First-principles data

crystal, space group, case, functional, remark, result
Fe8Co3Ni, "C2/m, No. 12", -, SevenNet-l3i5 (machine-learned potential), doubtful: the cell and its end members may not have kept one structure, mixing enthalpy with respect to I4/mmm Fe2Co and I4/mmm Fe2Ni 7.850 meV per atom
Nb4AlSiN2, "P-6m2, No. 187", -, PBEsol, -, bulk modulus 214 GPa
In4AlSb5, "I-4m2, No. 119", -, PBEsol+D3(BJ), without LO-TO splitting, highest optical phonon frequency at Γ 315 1/cm
Al2CO, "I-42d, No. 122", -, DSH, -, calculated bandgap energy 3.39 eV
Re2GaC, "P63/mmc, No. 194", -, HSE06, -, enthalpy of formation 0.33 eV/atom
Y3CuSnS7, "P63, No. 173", -, HSE12s, -, calculated lowest direct band-gap energy E_dir 2.645 eV
Hg4CdSe2Te3, "Imm2, No. 44", constrained to the Hg4ZnSe2Te3 lattice, PBEsol, without LO-TO splitting, highest optical phonon frequency at Γ 187 1/cm
GaBNSb, "P3m1, No. 156", +1.2% isotropic strain within the (0001) plane, r2SCAN, -, calculated bandgap energy 0.00 eV
GaAl3As2Sb2, "P3m1, No. 156", shear strain of +1.12% between the [0001] and [11-20] directions, PET-OMat-S (machine-learned potential), -, minimum optical phonon frequency ω_min at the Γ point (imaginary modes negative) 40.93 1/cm
NbWO4, "P2/m, No. 10", -, r2SCAN+rVV10, -, minimum optical phonon frequency ω_min at the Γ point (imaginary modes negative) -320.1 1/cm
LiZrRuBi, F-43m, -, PET-OMAD-S (machine-learned potential), -, polycrystalline P-wave velocity 4.394 km s⁻¹; polycrystalline shear wave velocity 2.286 km s⁻¹; Debye temperature from elastic constants 294.9 K
Y2CrN, R-3m, -, HSE06, without LO-TO splitting, highest optical phonon frequency at Γ 364 1/cm